Formula	Space group	System	Method	Remark	Result
the reaction CH2CCHC* → CH2CCC* + H* on Sc/Si-terminated ScSi(010) (axes c < a < b)	-	-	r2SCAN+rVV10//rev-vdW-DF2	not checked against measurements	energy change of the surface reaction, each species adsorbed on its own 0.20 eV
Mg2Ni3P	R-3m	orientation-averaged, single crystal, diffuse surface scattering (p = 0)	RPBE + a Boltzmann size-effect model	not checked against measurements; its bulk resistivity comes from a calculation that missed its lab check	square-wire resistivity at 295 K and 5 nm linewidth 51.0 uOhm cm; square-wire resistivity at 295 K and 10 nm linewidth 36.7 uOhm cm; square-wire resistivity at 295 K and 20 nm linewidth 29.6 uOhm cm; square-wire resistivity at 295 K and 50 nm linewidth 25.6 uOhm cm
ScAu2In	Fm-3m	r2SCAN structure	LAK + Boltzmann transport with a constant mean free path	the same calculation in r2SCAN missed its lab check; the mean Hall coefficient's sign depends on the scattering that is assumed	ordinary low-field Hall coefficient RH at 295 K (negative for electrons) 0.844 ×10⁻¹⁰ m³/C
the gas-phase ion-pair formation e⁻ + AlMe3(NHMe2) → AlMe3⁻ + HNMe2⁺ + e⁻	-	-	PBE0-D3(BJ)//ωB97X-D3(BJ)	not checked against measurements	thermodynamic threshold energy at 0 K 9.20 eV
Rb2LaNb2O7	Cmcm	r2SCAN-relaxed structure, c < b < a	LAK	-	ballistic-limit conductance per cross-sectional area, current crossing the (001) plane 0.199 ×10¹⁵ S/m²; ballistic-limit conductance per cross-sectional area, current crossing the (100) plane 0.00179 ×10¹⁵ S/m²; ballistic-limit conductance per cross-sectional area, current crossing the (010) plane 0.192 ×10¹⁵ S/m²; ballistic-limit conductance per cross-sectional area, current crossing the (110) plane 0.186 ×10¹⁵ S/m²; ballistic-limit conductance per cross-sectional area, current crossing the (101) plane 0.192 ×10¹⁵ S/m²; ballistic-limit conductance per cross-sectional area, current crossing the (011) plane 0.192 ×10¹⁵ S/m²
gas-phase dissociative ionization e⁻ + Ir(acac)(cod) → Ir(cod) + acac⁺ (rearranged) + 2 e⁻	-	acac: acetylacetonato, cod: 1,5-cyclooctadiene	r2SCAN-D4//ωB97X-D3(BJ)	not checked against measurements	thermodynamic threshold energy at 0 K 13.57 eV
a-SiO_x with x = 1.75 (simulation cell: Si40O70)	-	reaction Si-O + NH3 → Si-NH2 + H-O of one molecule with one Si-O bond, at a typical bond of length 1.63 Å, where the Si under attack has 3 O and 1 Si neighbors and the departing O has 2 Si, at 144° to the bond	r2SCAN+rVV10	this method missed its lab check on reaction energies; the glass is a bond-switching model; other bonds change too	energy of the product minus that of the free molecule plus the empty glass 1.17 eV
dried a-SiO2 with strained, exposed Si atoms and 1.4 free OH groups per nm²	-	Cl atom (bonded to B; one of 3 alike) of intact adsorbed BCl3, adsorbed at a surface density of 0.69 × 10¹⁴ per cm²	HSE06 ΔSCF on r2SCAN+rVV10 geometries	its lab check passed, but had no case like this; one small patch, and a learned potential made the glass; the surface is metastable, as it has a lower form; at best metastable, as a reacted form is lower	Cl 2p3/2 binding energy (referenced to the vacuum level of the adsorbate-free surface, calibrated to one measured line) 204.76 eV
polar o-ZrO2 co-doped on the cation sublattice with Lu (12.5%) and Nb (12.5%)	-	zero stress, single Zr24Lu4Nb4O64 SQS, homogeneous polarization switching via Pbcm, O ions crossing the cation planes	r2SCAN+rVV10	-	mean anion–cation relative displacement 0.697 Å; anion effective charge Z_eff averaged over its displacement -2.01 e
amorphous InGaZnO4 of low density (4.75 g/cm³)	-	O atom (neighbours Ga at 1.82 Å (which has 4 O), In at 2.13 Å (5 O), In at 2.22 Å (5 O)), defect-free, quenched sample 2, 1 eV broadening, energy scale calibrated to ZnO's measured peak	LAK with a full core hole on r2SCAN geometries	not checked against measurements; a learned potential made the glass	O K-edge absorption cross section at the 1st of 3 peaks 0.97 Mb; absolute height of the 2nd of 3 peaks in the oxygen K-edge absorption spectrum 0.79 Mb; O K-edge absorption cross section at the 3rd of 3 peaks 0.40 Mb
Si(100) 2×1 with both atoms of every dimer bearing one H	-	etch step H2O2(g) → H2O (near the surface, with no covalent bond to it) + O (on the site's own Si and its neighbour Si), with the surface's Si-Si (the named bond) parted (the first reaction of H2O2 near the Si-Si dimer bond of (*Ge)(*Si)(*SiH)SiH; Ge in place of one of the site's Si neighbours), cell area 1.18 nm²	r2SCAN+rVV10	this method missed its lab check on barriers; another bond may react more easily	activation energy from the adsorbed state 0.74 eV; transition state energy with respect to the separated reactants 0.49 eV; reverse barrier 5.91 eV; largest cumulative energy rise between any state and a later one on the reaction pathway 0.74 eV
bare molybdenum(110)	-	inhibitor layer of bis(dimethylamino)dimethylsilane (bound by SiMe2(NMe2)2 → SiC6H17N2* + ½ H2), supercell area of 1.54 nm²	r2SCAN+rVV10	this method missed its lab check on layers' densities and losses; the full layer is bonded otherwise than a lone molecule	saturation coverage, until sites run out or further molecules gain over 1.5 eV less than the first 2.0 molecules per nm²
bare ruthenium(0001)	-	reaction Ta(NMe2)5 → C10H29N5Ta* + H* (by C-H scission; Ta(NMe2)5 = pentakis(dimethylamido)tantalum) at a full inhibitor layer of acetylacetone (enol) (bound by Hacac → C5H7O2* + ½ H2; 2.5 per nm²), supercell area of 1.57 nm²	optB88-vdW//r2SCAN+rVV10	not checked against measurements	ETS relative to the separated reactants 0.07 eV; activation barrier from the adsorbed state 1.37 eV; ΔETS, inhibited minus uninhibited surface, each at its best site 1.39 eV
H-terminated Si(001)-(2×1) except at the reaction site	-	reaction Ge2H6(g) → GeH3* + GeH3* (dissociative adsorption; GeH3 goes to the Si atom and GeH3 to the Ge atom) at the two atoms of one dimer (bare Si and bare Ge), surface supercell of 2.36 nm²	r2SCAN+rVV10	other bonds change too; the product isn't quite the equation's	ZPE correction to the reaction energy, separated reactants → product -0.02 eV
the aqueous cleavage of the Ge-O bond of GeH2(GeH3)-OH (a cluster model of germanium) by HF with H3O⁺	-	3 further explicit waters, etchant at 1 mol/L, its parts already together, associative path	r2SCAN-D4/SMD//B3LYP-D4	this method missed its lab check	reactant-complex free energy at 25 °C, referenced to the free reactants 14.5 kJ/mol; ΔG(INT) vs. separated reactants (adduct, 25 °C) 10.9 kJ/mol; Gibbs free energy of the product complex relative to the separated reactants at 25 °C 3.1 kJ/mol
BMe3 adsorbed on bare CoSi2(111), ending in a Si-Co-Si trilayer	-	molecular adsorption, coverage 0.91 nm⁻²	vdW-DF2	not checked against measurements	E_slab+ads − E_slab − E_ads,free -0.36 eV
second transition state in the aqueous cleavage of the Si-Si bond of Si(SiH3)2(OH)-SiH3 (a cluster model of silicon) by water	-	6 further explicit waters, in pure water, associative path; at this point: Si-Si breaks and H transfer	ωB97M-V/SMD//B3LYP-D4	-	WBI of the Si–Si bond to the leaving group 0.42; intrinsic atomic orbital (IAO) charge on the Si center 0.89 e; partial charge on the leaving silicon from intrinsic atomic orbital analysis -0.08 e
bixbyite diindium trioxide	Ia-3	point defect F(i), charge 0, spin 1/2, about C1 symmetry, nucleus: In with 6 O at 2.12 to 2.27 Å, 2.27 Å from the atom with the most spin	HSE06	-	NQCC of ¹¹⁵In 124 MHz; EFG asymmetry parameter η 0.67; integrated spin magnetization in the atom's Voronoi volume -0.004 electrons; net s-electron spin within the atom's projector augmented-wave sphere -0.003 electrons; p-orbital spin population in the atom's PAW sphere -0.004 electrons
Mg2Ir5ZnB2	P4/mbm	crystal structure from r2SCAN	PBEsol + Boltzmann transport with a constant mean free path	the same calculation in r2SCAN missed its lab check; a component's sign depends on the scattering that is assumed; so anisotropic that a polycrystal's value can lie far from the mean	ordinary RH (B ∥ a, B → 0, 295 K) 2.69 ×10⁻¹⁰ m³/C; ordinary Hall coefficient R0 in the low-field limit (T = 295 K, H ∥ c, negative for electrons) -1.05 ×10⁻¹⁰ m³/C; direction-averaged ordinary low-field Hall coefficient RH at 295 K (negative for electrons) 1.44 ×10⁻¹⁰ m³/C
vacancy-compensated Be-doped Hf0.5Zr0.5O2 (monoclinic, P21/c) with 3.12% Be on cation sites and 1.56% vacancies on O sites	-	zero pressure, one Zr16Hf15BeO63 SQS	r²SCAN	not checked against measurements	smallest of the three pseudocubic lattice parameters 5.126 Å; intermediate pseudocubic lattice parameter 5.197 Å; longest edge of the pseudocubic cell 5.316 Å
amorphous phase of In-Ga-Zn-O with 10:1:1 cation stoichiometry	-	O atom (bonded to 3 In; 3.47 Å from the defect) at an O vacancy (charge +2; the missing O was bonded to 3 In; nearest metals In at 1.9 Å, In at 2.2 Å, In at 2.6 Å, In at 3.5 Å and In at 3.7 Å)	HSE06 on r2SCAN geometries	such values missed their lab check; a learned potential made the glass; the structure isn't a minimum in HSE06; includes a lasting rearrangement of the glass	¹⁷O C_Q 4.65 MHz
amorphous In-Ga-Zn oxide (In:Ga:Zn = 1:1:4)	-	Zn atom (bonded to 4 O; 3.69 Å from the defect) at interstitial H (charge +1; as a hydroxyl; nearest metals Zn at 2.3 Å, Zn at 2.4 Å, Zn at 2.4 Å, Zn at 2.6 Å and Zn at 2.7 Å)	r²SCAN	not checked against measurements; a learned potential made the glass; includes a lasting rearrangement of the glass; without the cell's charged background, about 0.2 eV higher per unit of positive charge; with the core hole its sign may differ	initial-state ΔBE(Zn 1s) vs. the Zn mean in the defect-free film 0.01 eV; change in the atom's initial-state Zn 1s binding energy on introducing the defect 0.13 eV
W-doped monoclinic Hf0.5Zr0.5O2 (P21/c) with 12.5% of cation sites doped and charge-compensating cation vacancies on 6.25% of cation sites	-	zero pressure, one Zr14Hf12W4O64 SQS	HSE06 on r2SCAN+rVV10 geometries	not checked against measurements; the polar phase is strongly distorted	HOMO energy relative to the polar Pca2_1 phase, anion-aligned -0.11 eV; ΔEC relative to the polar Pca21 phase (aligned at the anions) 0.15 eV
free-standing Hf0.5Zr0.5O2 slab (parent phase: monoclinic P21/c, orientation: (001), cation layers: 6)	-	alternating planes of hafnium and zirconium, uptake of 1 NH3 per 27 Å² cell on each face	r2SCAN+rVV10	not checked against measurements; sensitive to the arrangement of H	⟨d(NH2–cation)⟩ for NH2 shared by 2 cations (lower-vacuum-level surface) 2.26 Å; average partial charge (Bader) on NH2 attached to 2 cations on the face where the vacuum level is lower -0.58 e; avg. O bond length (O CN = 2, lower-E_vac side) 2.01 Å; average Bader charge of 2-fold cation-coordinated oxygen at the lower-vacuum-level surface -1.26 e; avg. O bond length (O CN = 3, lower-E_vac side) 2.12 Å; average Bader charge of 3-fold cation-coordinated oxygen at the lower-vacuum-level surface -1.32 e